Calculated properties

We ran HSE06 on r2SCAN geometries on a Zn atom (bonded to 5 O; 3.85 Å from the defect) at interstitial H (charge +1; as a hydroxyl; nearest metals In at 2.6 Å, In at 2.7 Å, Zn at 2.8 Å, Zn at 3.0 Å and In at 3.1 Å) in InGaZnO₄ (amorphous, low density, 5.53 g/cm³) (remark: such values missed their lab check; a learned potential made the glass) and found that its QCC C_Q for Zn-67 is -15.8 MHz.